[r²SCAN] LiTiTa3N5 in C2: resistivity–mean free path product = 163.2 10⁻¹⁶ Ω m², resistivity × electron MFP, best axis = 92.5 10⁻¹⁶ Ω m², product of bulk resistivity and mean free path along the least favourable axis = 419.1 10⁻¹⁶ Ω m², spin polarization P of the electric current (P < 0 for minority spin) = 0.00 %